Calculated properties

Q: What does HSE06 give for the (10-17) surface of ilmenite-type LiNbO3 (space group R-3) (ending in O over half a plane of Li, O and Nb2O2, from the bulk band edges)?
A: The EA is 2.91 eV.
In experiments on LiNbO3 (R3c), the electron affinity is 1.5 eV.

Q: What does r2SCAN give for the (102) tetragonal Cu2InBSe4 surface (space group I-4) (outermost layer half a plane of Se, subsurface Se and Cu2InBSe2 and, on the other side, outermost layer half a plane of Se, subsurface Cu2InBSe2)?
A: The average surface energy is 0.45 J m-2, the position of filled surface states above the valence band edge is 0.23 eV and the average of the principal surface stresses (mean of both faces, tension positive) is 0.3 N/m.

Task: estimate the r2SCAN result for a single Li ↔ O site swap in hexagonal lithium peroxide (space group P63/mmc) (charge: 0) (remark: ends as another defect, in which an exchanged atom lies far from the site that it was given).
Answer: close anti-site pair energy 3.67 eV

Q: What does HSE06 give for the complex formed by an Al vacancy and Ca at the Al position (V_Al–Ca_Al) in α-aluminum oxide (remark: Ca_Al–v_Al(-4) may not be converged; Ca_Al–v_Al can rearrange into a lower defect)?
A: The total spin moment for q = -4 is 0 μ_B.